In3Pb2Se2 in R-3m by MACE-MPA-0 (machine-learned potential) (remark: doubtful: it relaxed to a cell whose proportions differ from the given one's by over 8%) => V/N 28.9 A^3/atom
W$_2$SSe$_3$ in P3m1 by PBE+D3(BJ) => density 9.169 g cm⁻³, nearest-neighbor distance averaged over all atoms 2.494 Å, length of lattice vector a 3.248 Å, c lattice constant 12.62 Å, mean W-site bond distance (CN = 6) 2.504 Å